According to DFT (PBEsol), the (10-10) surface of hexagonal RhB (d_slab = 11.6 Å) has a surface energy of 2.70 J m⁻².